Simulation summary

MoSeTe, 2D slab by PBEsol (remark: doubtful) => ionization potential (IP) 4.8 eV